Simulation summary

When InPdZr6(100) surface in I4/mmm (slab thickness = 6.6 Å) is calculated with HSE06, the work function Φ is 3.81 eV. We ran LDA on a tellurium atom occupying an iodine lattice site in a sheet of RhClI2 (1/16 substitution) (remark: doubtful) and found that its ionization potential is 5.52 eV. When ordered VSnS0.5Se3.5 in Cm is calculated with r²SCAN+D3(BJ), the a is 24.63 Å, the unit-cell parameter b is 3.585 Å, the unit-cell parameter c is 6.532 Å and the conventional-cell β is 105.1 degrees. When SnCuCa in P-62m is calculated with PBEsol, the wavenumber of the lowest-lying optical phonon at the Brillouin zone centre (negative if imaginary) is 89.83 cm⁻¹.